We ran r2SCAN on a neutral rhodium vacancy in ScRhGe in Pnma and found that its change of the net moment by a vacancy is 0.00 μB.